Calculated properties

With r2SCAN, we obtain for BaSrZn$_2$ in P4/mmm an interband ε2 (3 eV) of 3.4 and an interband ε2 (5 eV) of 3.5. With r2SCAN, we obtain for VWRu$_2$ in P4/mmm an interband ε2 (3 eV) of 33 and an interband ε2 (5 eV) of 13. Calculations on Ag$_2$ZnAl$_2$ in C2/c with r2SCAN yield an interband ε2 (3 eV) of 14 and an interband ε2 (5 eV) of 2.3. With r²SCAN+rVV10, we obtain for Ca7Bi3O2 in Cmmm an interband ε2 (3 eV) of 9.8 and an interband ε2 (5 eV) of 7.7. With r2SCAN, we obtain for LaRh$_2$Sn in R-3m an interband ε2 (3 eV) of 13 and an interband ε2 (5 eV) of 6.1. Calculations on Rb$_2$Pt$_2$Cd in R-3m with r²SCAN+rVV10 yield an interband ε2 (3 eV) of 3.1 and an interband ε2 (5 eV) of 2.6. With r2SCAN, we obtain for Zr$_2$IrZn$_6$ in P-3m1 an interband ε2 (0.5 eV) of 62, an interband ε2 (0.75 eV) of 75, an interband ε2 (1 eV) of 57, an interband ε2 (1.25 eV) of 36, an interband ε2 (1.5 eV) of 25 and an interband ε2 (2 eV) of 19. With r2SCAN, we obtain for Zr$_4$Al$_2$CN in P-3m1 an interband ε2 (0.5 eV) of 28, an interband ε2 (0.75 eV) of 27, an interband ε2 (1 eV) of 26, an interband ε2 (1.25 eV) of 24, an interband ε2 (1.5 eV) of 21 and an interband ε2 (2 eV) of 16. With r²SCAN+rVV10, we obtain for SrLa4Sb5 in Immm an interband ε2 (3 eV) of 9.7 and an interband ε2 (5 eV) of 8.9. Calculations on HfIr$_6$Si$_4$ in P-6m2 with r2SCAN yield an interband ε2 (3 eV) of 16 and an interband ε2 (5 eV) of 11. Calculations on Rh$_4$ZnAl$_3$ in I4/mmm with r2SCAN yield an interband ε2 (3 eV) of 13 and an interband ε2 (5 eV) of 4.3. With r2SCAN, we obtain for Ca$_2$Cu$_2$In in C2/c an interband ε2 (3 eV) of 4.9 and an interband ε2 (5 eV) of 5.2. Calculations on FeCo$_4$Zn in Cmmm with r2SCAN yield an interband ε2 (0.5 eV) of 44, an interband ε2 (0.75 eV) of 28, an interband ε2 (1 eV) of 28, an interband ε2 (1.25 eV) of 19, an interband ε2 (1.5 eV) of 19 and an interband ε2 (2 eV) of 19. With r²SCAN+rVV10, we obtain for Fr2CuO2 in I4/mmm an interband ε2 (0.5 eV) of 0.09, an interband ε2 (0.75 eV) of 0.00, an interband ε2 (1 eV) of 0.00, an interband ε2 (1.25 eV) of 0.00, an interband ε2 (1.5 eV) of 2.9 and an interband ε2 (2 eV) of 1.0. With r2SCAN, we obtain for Ba$_2$MgPtO$_6$ in Fm-3m an interband ε2 (3 eV) of 0.29 and an interband ε2 (5 eV) of 3.4. With r2SCAN, we obtain for Sc$_3$Cu$_3$Ge$_2$Si in P-62m an interband ε2 (3 eV) of 16 and an interband ε2 (5 eV) of 11. Calculations on La2ZrRh4As3 in P-4m2 with r2SCAN yield an interband ε2 (0.5 eV) of 40, an interband ε2 (0.75 eV) of 27, an interband ε2 (1 eV) of 21, an interband ε2 (1.25 eV) of 20, an interband ε2 (1.5 eV) of 18 and an interband ε2 (2 eV) of 18. With r2SCAN, we obtain for Ta$_4$NiSi in P4/mcc an interband ε2 (3 eV) of 18 and an interband ε2 (5 eV) of 11. With r2SCAN, we obtain for WAl12 in Im-3 an interband ε2 (3 eV) of 22 and an interband ε2 (5 eV) of 6.7. With r2SCAN, we obtain for LaPt2Ge2 in P21/m an interband ε2 (0.5 eV) of 60, an interband ε2 (0.75 eV) of 46, an interband ε2 (1 eV) of 32, an interband ε2 (1.25 eV) of 25, an interband ε2 (1.5 eV) of 18 and an interband ε2 (2 eV) of 13. With r2SCAN, we obtain for CaNi3As2 in C2/m an interband ε2 (0.5 eV) of 85, an interband ε2 (0.75 eV) of 51, an interband ε2 (1 eV) of 29, an interband ε2 (1.25 eV) of 16, an interband ε2 (1.5 eV) of 14 and an interband ε2 (2 eV) of 13. With r2SCAN, we obtain for Mg$_2$HfNb$_3$N$_6$ in C2/m an interband ε2 (3 eV) of 4.7 and an interband ε2 (5 eV) of 4.1. Calculations on Ca$_2$Pt$_5$InAl$_2$ in P4/mbm with r2SCAN yield an interband ε2 (3 eV) of 5.8 and an interband ε2 (5 eV) of 6.0. With r2SCAN, we obtain for Mg$_2$Ga$_6$Sn in Imm2 an interband ε2 (0.5 eV) of 111, an interband ε2 (0.75 eV) of 83, an interband ε2 (1 eV) of 63, an interband ε2 (1.25 eV) of 48, an interband ε2 (1.5 eV) of 46 and an interband ε2 (2 eV) of 33.